- α-cristobalite SiO₂(101) slab terminated with F at an areal density of 4.9 nm⁻², etch step (*O)2SiF2 + CH3F(g) → (*O)SiF3 + *OCH3 (CH3F breaking the Si-O back bond; once the site has reacted with 1 HF), cell area 1.63 nm²: r2SCAN+rVV10 equilibrium length of the product's new Si-F bond 1.57 angstrom, equilibrium length of the product's new O-C bond 1.45 angstrom